| compound | symmetry | system | method | remark | result |
|---|---|---|---|---|---|
| 4H-carborundum | - | point defect In_C, 4H polytype, hexagonal carbon site, q = +1, 2 unpaired spins, without phonon-carrier scattering, defect density 1e20 cm⁻³, orientation-averaged | HSE06 (partly with r²SCAN force constants) + T-matrix and Boltzmann transport | the same calculation in r2SCAN missed its lab check on dopants that give free carriers; the defect's scattering is probably a little low; leaves out scattering by the defect's spin or reorientation; from a small supercell, whose images affect the defect strongly | decrease in the lattice contribution to the thermal conductivity at 300 K 73 %; increase in thermal resistivity at 300 K 5.8 m K/kW |
| zinc-blende InP | F-43m | Te on P's site, charge +1, no free-carrier scattering, 1e20 defects/cm³ | r²SCAN + T-matrix and Boltzmann transport | this method missed its lab check on dopants that give free carriers; the defect's scattering is probably a little low | decrease in the lattice contribution to the thermal conductivity at 300 K 60 %; increase in thermal resistivity at 300 K 24 m K/kW |
| zinc-blende Ge0.5Si0.5 | F-43m, no. 216 | point defect H_i, ordered structure, +1 charge state, defect concentration 1×10²⁰ cm⁻³, electron-phonon scattering neglected | r²SCAN + T-matrix and Boltzmann transport | this method missed its lab check on dopants that give free carriers; the real, disordered material conducts heat much less well; rough, as an atom is too loosely held to be harmonic | decrease in the lattice contribution to the thermal conductivity at 300 K 31 %; increase in thermal resistivity at 300 K 3.6 m K/kW |
| beta-gallium sesquioxide | - | point defect Au_Ga, octahedrally coordinated Ga site, q = +2, defect density 1e20 cm⁻³, without phonon-carrier scattering, orientation-averaged | HSE06 (partly with r²SCAN force constants) + T-matrix and Boltzmann transport | the same calculation in r2SCAN missed its lab check on dopants that give free carriers; the defect's scattering is probably a little low; probably a little high, from the phonon mesh | decrease in the lattice contribution to the thermal conductivity at 300 K 14 %; increase in thermal resistivity at 300 K 10 m K/kW |
| zinc-blende boron monoarsenide | - | point defect Mo_B, q = -1, n_def = 1 × 10²⁰ cm⁻³, no scattering by free carriers | PBEsol (partly with r²SCAN force constants) + T-matrix and Boltzmann transport | the same calculation in r2SCAN missed its lab check on dopants that give free carriers; from a small supercell, whose images affect the defect strongly | decrease in the lattice contribution to the thermal conductivity at 300 K 90 %; increase in thermal resistivity at 300 K 7.1 m K/kW |
| β-Si3N4 | P63/m | vacancy on Si's site, charge -4, no free-carrier scattering, 1e20 defects/cm³, averaged over directions | HSE06 (partly with r²SCAN force constants) + T-matrix and Boltzmann transport | the same calculation in r2SCAN missed its lab check on dopants that give free carriers; the defect's scattering is probably a little low; this method makes the pure crystal's conductivity far too high; a defect's relative effect may be much too large; a lower structure may have been missed; this charge state may not be the stable one | decrease in the lattice contribution to the thermal conductivity at 300 K 60 % |
| gallium monophosphide (GaP) | - | point defect Ge_Ga, q = +1, n_def = 1 × 10²⁰ cm⁻³, no scattering by free carriers | PBEsol (partly with r²SCAN force constants) + T-matrix and Boltzmann transport | the same calculation in r2SCAN missed its lab check on dopants that give free carriers; the defect's scattering is probably a little low | decrease in the lattice contribution to the thermal conductivity at 300 K 8.7 %; increase in thermal resistivity at 300 K 0.99 m K/kW |
| cubic diamond (carbon) | - | point defect Gd_C, q = -1, n_def = 1 × 10²⁰ cm⁻³, no scattering by free carriers | r²SCAN + T-matrix and Boltzmann transport | this method missed its lab check on dopants that give free carriers | decrease in the lattice contribution to the thermal conductivity at 300 K 85 %; increase in thermal resistivity at 300 K 2.4 m K/kW |